First-principles data

CuPt-ordered InGaP2 [R3m] (-2% biaxial strain in the (0001) plane) was studied in DFT-LDA, where its mean atomic volume equals 21.6 Å³ per atom.
Within DFT (PBEsol), tetragonal Pb2ZrTiO6 [I4mm] (under biaxial strain of -1% in the (100) plane) is found to have a mean atomic volume of 13.2 Å³ per atom.
Within SCAN, LaTeCl [P4/nmm] (-3.6% uniaxial strain along [110]) is found to have a mean atomic volume of 28.1 Å³ per atom.
hexagonal Ba3SSe2 [P-6m2] was studied in DFT (PBE), where its mean atomic volume equals 36.1 Å³ per atom.